We ran optB86b-vdW on r2SCAN geometries on In migration by the vacancy mechanism in OsAl in Pm-3m (on Os's site, paired with a vacancy of Os, rich limits set by the pure elements or spontaneous vacancies, ignoring other compounds) (remark: the same calculation in r2SCAN missed its lab check; an upper bound; diffusion in real samples may be far faster) and found that its activation energy for diffusion including vacancy formation in the osmium-rich limit is 4.08 eV and its activation energy for diffusion including vacancy formation in the aluminum-rich limit is 3.34 eV.
We ran RPBE on r2SCAN geometries on manganese diffusing by the vacancy mechanism in zirconium disilicide in Cmcm (on Zr's site, paired with a Zr vacancy, axes c < a < b, rich limits from the pure elements or spontaneous vacancy formation, competing phases ignored) (remark: the same calculation in r2SCAN missed its lab check; diffusion in real samples may be far faster) and found that its activation energy for diffusion including vacancy formation in the zirconium-rich limit is 6.64 eV and its activation energy for diffusion including vacancy formation in the silicon-rich limit is 4.98 eV.
When cadmium diffusing by the vacancy mechanism in titanium monosilicide in Pnma (on the Si site, paired with a V_Si, axes b < c < a, rich limits from the pure elements or spontaneous vacancy formation, competing phases ignored) is calculated with optB86b-vdW on r2SCAN geometries (remark: the same calculation in r2SCAN missed its lab check; an upper bound; diffusion in real samples may be far faster), the activation energy for diffusion including vacancy formation in the titanium-rich limit is 4.10 eV and the activation energy for diffusion including vacancy formation in the silicon-rich limit is 5.64 eV.
We ran PBEsol on r2SCAN geometries on germanium diffusing by the vacancy mechanism in zirconium in P63/mmc (substitutional on the Zr site, paired with V_Zr) (remark: the same calculation in r2SCAN missed its lab check on differences between solutes) and found that its activation energy for diffusion including vacancy formation, thermal equilibrium vacancies is 3.13 eV and its activation energy for diffusion with a frozen-in vacancy concentration is 0.96 eV.
When yttrium diffusing by the vacancy mechanism in tantalum nitride in P-62m (Ta-substitutional, in a pair with V_Ta, rich limits at Δμi = 0 or zero vacancy formation energy, whichever is reached first, without other compounds) is calculated with r2SCAN (remark: this method missed its lab check; may not be converged with the cell's size; diffusion in real samples may be far faster), the activation energy for diffusion including vacancy formation in the tantalum-rich limit is 6.73 eV and the activation energy for diffusion including vacancy formation in the nitrogen-rich limit is 4.03 eV.
We ran r2SCAN on Sc migration by the vacancy mechanism in NiSi2 in Fm-3m (starting from Sc on Ni's site and a vacancy of Ni, whose lowest pair has Sc moved to Si's site, rich limits set by the pure elements or spontaneous vacancies, ignoring other compounds) (remark: this method missed its lab check; an upper bound; diffusion in real samples may be far faster) and found that its activation energy for diffusion including vacancy formation in the nickel-rich limit is 3.57 eV and its activation energy for diffusion including vacancy formation in the silicon-rich limit is 3.24 eV.
We ran r2SCAN on Ta migration by the vacancy mechanism in IrO2 in P42/mnm (on Ir's site, paired with a vacancy of Ir, rich limits set by the pure elements or spontaneous vacancies, ignoring other compounds) (remark: this method missed its lab check; a lower path may be missing; diffusion in real samples may be far faster) and found that its activation energy for diffusion including vacancy formation in the iridium-rich limit is 8.38 eV and its activation energy for diffusion including vacancy formation in the oxygen-rich limit is 5.52 eV.
We ran optB86b-vdW on r2SCAN geometries on manganese diffusing by the vacancy mechanism in divanadium nitride in P-31m (at a V lattice site with a paired V vacancy, rich limits bounded by the pure elements or by spontaneously forming vacancies, no competing compounds included) (remark: the same calculation in r2SCAN missed its lab check; diffusion in real samples may be far faster) and found that its activation energy for diffusion including vacancy formation in the vanadium-rich limit is 4.88 eV and its activation energy for diffusion including vacancy formation in the nitrogen-rich limit is 3.24 eV.
We ran RPBE on r2SCAN geometries on Sc migration by the vacancy mechanism in Ti in P63/mmc (on Ti's site, paired with a vacancy of Ti) (remark: the same calculation in r2SCAN missed its lab check on differences between solutes; a structure wasn't relaxed in its final electronic state) and found that its activation energy for diffusion including vacancy formation, thermal equilibrium vacancies is 2.55 eV and its activation energy for diffusion with a frozen-in vacancy concentration is 0.46 eV.
When gallium diffusing by the vacancy mechanism in Ni2Al3 in P-3m1 (Ni-substitutional, in a pair with V_Ni, rich limits at Δμi = 0 or zero vacancy formation energy, whichever is reached first, without other compounds) is calculated with r2SCAN (remark: this method missed its lab check; the whole cell distorts, so it may depend on the cell's size; an upper bound; diffusion in real samples may be far faster), the activation energy for diffusion including vacancy formation in the nickel-rich limit is 4.87 eV and the activation energy for diffusion including vacancy formation in the aluminum-rich limit is 3.28 eV.
When K migration by the vacancy mechanism in Mo3Al in Pm-3n (on Mo's site, paired with a vacancy of Mo, rich limits set by the pure elements or spontaneous vacancies, ignoring other compounds) is calculated with PBEsol on r2SCAN geometries (remark: the same calculation in r2SCAN missed its lab check; diffusion in real samples may be far faster), the activation energy for diffusion including vacancy formation in the molybdenum-rich limit is 5.54 eV and the activation energy for diffusion including vacancy formation in the aluminum-rich limit is 5.22 eV.
When vanadium diffusing by the vacancy mechanism in trimolybdenum silicide in Pm-3n (Mo-substitutional, in a pair with V_Mo, rich limits at Δμi = 0 or zero vacancy formation energy, whichever is reached first, without other compounds) is calculated with r2SCAN (remark: this method missed its lab check; diffusion in real samples may be far faster), the activation energy for diffusion including vacancy formation in the molybdenum-rich limit is 5.29 eV and the activation energy for diffusion including vacancy formation in the silicon-rich limit is 4.85 eV.